Computed values

HSE predicts that a (001)-cut slab of LaBiO₄ (around 10 Å in thickness, indices relative to the ordered structure's axes, outermost O exchanged for S) has an electron affinity of 5.34 eV.
HSE gives a (010)-oriented CsInBr₃ surface (P1̄) (t_film = 15.0 Å) an electron affinity of 2.66 eV.
HISS gives a (110)-oriented alpha-sodium metavanadate surface (C2/c) (t_film = 13.8 Å) an electron affinity of 3.49 eV.
r²SCAN predicts that a (110)-oriented Sc₂InAlN₄ surface (P4mm) (t_film = 6.7 Å) has an electron affinity of 2.51 eV.